formula; symmetry; system; theory; result; lab value
Li2LuSiN3; No. 12; -; HSE; "computed least direct gap 3.80 eV; computed band gap with spin-orbit coupling 3.80 eV"; -
LiInO2; I41/amd; -; GGA-PBEsol; energy of formation -1.78 eV/atom; -
HfSnS3; No. 11; -; r2SCAN+rVV10; "shear modulus 15 GPa; Young's modulus 38 GPa"; -
MgSc8SiS10; No. 12; -; r²SCAN; energy of formation -1.97 eV/atom; -
AgAl2; No. 225; (100) surface; r²SCAN; surface energy 1.18 J/m2; -
Pd8BrF15; No. 146; -; r2SCAN0; volume 13.1 Å³/atom; -
Pd3Te4; No. 12; (001) surface, slab: large; r²SCAN; "adsorption energy of H by r2SCAN 0.38 eV; adsorption energy of CO by r2SCAN -0.03 eV; adsorption energy of H less that of CO by r2SCAN 0.41 eV"; -
hafnium; No. 38; -; r²SCAN; "density 12.88 g/cm³; cohesive energy 6.15 eV/atom; states at Fermi level 0.891 per eV per atom"; "Hf (P63/mmc): cohesive energy = 148.5 kcal/mol (298 K); Hf (hcp, P63/mmc): density = 13.1 g/cm³ (293 K)"
Zn2SiO4; Pbca; -; HSE; computed band gap 4.65 eV; Zn2SiO4 (willemite, R-3): band gap = 5.4 eV
SnGe6Si; No. 160; -; r2SCAN+rVV10; volume 23.7 Å³/atom; -
Pb4PtIr3O14; No. 166; (21-31) surface; r²SCAN; surface energy 1.14 J/m2; -
Hf5TiN5; No. 12; -; r²SCAN; energy of formation -1.72 eV/atom; -